Calculated properties

InSe2 (C2/m, monoclinic), (001) facet, Se termination above In, from the bulk band edges
functional: r²SCAN+rVV10
electron affinity: 5.4 eV